Al4NP2Sb [Amm2] (Pm order with 62% unlike pairs) was studied in HSE06 (remark: doubtful: it includes the strain energy of another functional's geometry), where its E − E(Pm order, 46% unlike pairs) equals 31.08 meV/atom.